Calculated properties

At the hybrid DFT (HSE06) level, Ta2V (I4/mmm) shows a DOS within ~0.2 eV of E_F of 1.198 states/eV per atom, a mean Fermi velocity ⟨v_F⟩ of 4.758 10⁵ m/s, a modulus of rigidity (Hill average) of 47.99 GPa, a Young's modulus E in the Hill approximation of 133.4 GPa, a single-crystal elastic constant C11 of 302.4 GPa and a single-crystal elastic constant C12 of 135.3 GPa.

At the DFT (LDA) level, Al3N2As (I-4m2, tetragonal) (+1.5% biaxial strain in the (001) plane) shows a DOS within ~0.2 eV of E_F of 0.052 states/eV per atom, a strain-induced change in total energy of 0.860 meV/atom and a mean in-plane stress σ_∥ (positive = tensile) of 1.303 GPa.

According to DFT (PBEsol), Mg5NiIn (P4/mmm, tetragonal) has a DOS within ~0.2 eV of E_F of 0.397 states/eV per atom.

According to DFT (PBEsol), PdAu (R-3m, rhombohedral) (-3% biaxial strain in the (11-20) plane) has a DOS within ~0.2 eV of E_F of 0.753 states/eV per atom, a mean Fermi velocity ⟨v_F⟩ of 4.570 10⁵ m/s, a strain-induced change in total energy of 21.60 meV/atom and a mean in-plane stress σ_∥ (positive = tensile) of -7.080 GPa.

According to DFT (PBEsol), Sr3PtAl2InPb2 (Amm2, orthorhombic) has a DOS within ~0.2 eV of E_F of 0.391 states/eV per atom.

According to DFT (PBEsol), Ta4InGa (C2/m, monoclinic) (-1% biaxial strain in the (001) plane) has a DOS within ~0.2 eV of E_F of 0.810 states/eV per atom, a strain-induced change in total energy of 2.673 meV/atom and a mean in-plane stress σ_∥ (positive = tensile) of -2.320 GPa.

According to DFT (PBEsol), Sr3Zn4Si2 (C2/m, monoclinic) (at 1.5 GPa) has a DOS within ~0.2 eV of E_F of 0.426 states/eV per atom.

At the DFT (r2SCAN) level, MnCo4Pt (P2/m, monoclinic) (+1.5% uniaxial strain along [100]) shows a DOS within ~0.2 eV of E_F of 0.650 states/eV per atom, a spin polarisation near the Fermi level of -51.59 % and a largest atomic spin magnetic moment of 3.546 Bohr magnetons.

At the DFT (PBEsol) level, Ag (Im-3m, cubic) shows a DOS within ~0.2 eV of E_F of 0.279 states/eV per atom and a mean Fermi velocity ⟨v_F⟩ of 13.76 10⁵ m/s.

According to hybrid DFT (HSE06), Ti2Nb3Cu5 (P4/mmm, tetragonal) has a DOS within ~0.2 eV of E_F of 0.781 states/eV per atom.

At the DFT (r2SCAN) level, BaRh2Sn (P63/mmc, hexagonal) shows a DOS within ~0.2 eV of E_F of 0.645 states/eV per atom and a ΔE (vs. R-3m phase) of 4.61 meV/atom.

According to DFT (PBEsol), Mo2RhNi (P4/mmm, tetragonal) has a DOS within ~0.2 eV of E_F of 0.889 states/eV per atom, a mean Fermi velocity ⟨v_F⟩ of 3.937 10⁵ m/s, a modulus of rigidity (Hill average) of 134.5 GPa, a Young's modulus E in the Hill approximation of 347.4 GPa, a single-crystal elastic constant C11 of 525.4 GPa and a single-crystal elastic constant C12 of 109.0 GPa.

According to MS-B86bl, Al5NAs2Sb2 (Cm, monoclinic) (at 2 GPa) has a DOS within ~0.2 eV of E_F of 0.074 states/eV per atom.

According to r2SCAN+rVV10+SOC, tetragonal MoB (+3% uniaxial strain along [001]) has a DOS within ~0.2 eV of E_F of 0.331 states/eV per atom.

According to rev-vdW-DF2, Si2Se3 (P-31m, trigonal) (on the lattice of Si2Te3) has a DOS within ~0.2 eV of E_F of 0.597 states/eV per atom.

According to DFT (PBEsol), Cu2ZnGaTe4 (I-4, tetragonal) (+0.5% uniaxial strain along [100]) has a DOS within ~0.2 eV of E_F of 0.417 states/eV per atom, a strain-induced change in total energy of 0.131 meV/atom and a uniaxial tensile stress (negative in compression) of 0.297 GPa.

At the TASK level, WNbS4 (P-6m2, hexagonal) shows a DOS within ~0.2 eV of E_F of 0.427 states/eV per atom.

At the DFT (PBEsol) level, Ag7Cd (Fm-3m) (on the lattice of Ag7In) shows a DOS within ~0.2 eV of E_F of 0.283 states/eV per atom.

At the vdW-DF3-opt1 level, TiNb3Ga4 (Pmm2, orthorhombic) shows a DOS within ~0.2 eV of E_F of 0.408 states/eV per atom.

At the r2SCAN+SOC level, ScTi2N3 (P-3m1, trigonal) (on the lattice of ScHf2N3) shows a DOS within ~0.2 eV of E_F of 0.375 states/eV per atom.

According to rMGGAC, Mn3SnGe2 (P6/mmm, hexagonal) has a DOS within ~0.2 eV of E_F of 0.488 states/eV per atom, a spin polarisation near the Fermi level of -23.18 % and a largest atomic spin magnetic moment of 2.637 Bohr magnetons.

At the DFT (LDA) level, Sr2HfZrSb4 (P2/m) shows a DOS within ~0.2 eV of E_F of 0.218 states/eV per atom.

At the r2SCAN+rVV10 level, ZrHf4Co (P4/mmm) shows a DOS within ~0.2 eV of E_F of 1.006 states/eV per atom.

At the DFT (PBEsol) level, Zr3Nb2Pt (Cmmm) shows a DOS within ~0.2 eV of E_F of 1.246 states/eV per atom.

At the DFT (PBEsol) level, NiRh3Co4 (P4mm) (-2.25% uniaxial strain along [110], other dimensions held) shows a DOS within ~0.2 eV of E_F of 1.431 states/eV per atom, a spin polarisation near the Fermi level of -19.44 %, a largest atomic spin magnetic moment of 1.637 Bohr magnetons and a uniaxial tensile stress (negative in compression) of -9.042 GPa.

According to DFT (r2SCAN), CsHfBr3 (P63/mmc, hexagonal) has a DOS within ~0.2 eV of E_F of 0.433 states/eV per atom.

According to rSCAN, Ta5V2 (R-3m, rhombohedral) has a DOS within ~0.2 eV of E_F of 1.412 states/eV per atom.

According to DFT (LDA), Au5CoNi2 (I4/mmm, tetragonal) has a DOS within ~0.2 eV of E_F of 1.143 states/eV per atom, a spin polarisation near the Fermi level of -70.28 % and a largest atomic spin magnetic moment of 1.803 Bohr magnetons.

At the MS0 level, Ca2Rh3P (R-3m, rhombohedral) shows a DOS within ~0.2 eV of E_F of 0.472 states/eV per atom.

At the BLYP level, TaIr2Al5 (I4/mmm, tetragonal) (on the lattice of TaCo2Al5) shows a DOS within ~0.2 eV of E_F of 0.136 states/eV per atom.

According to optB88-vdW, LaNiO3 (R-3c, rhombohedral) has a DOS within ~0.2 eV of E_F of 0.324 states/eV per atom.

At the PBEsol+SOC level, TaAlGe (I4mm, tetragonal) shows a DOS within ~0.2 eV of E_F of 0.824 states/eV per atom and a mean Fermi velocity ⟨v_F⟩ of 3.442 10⁵ m/s.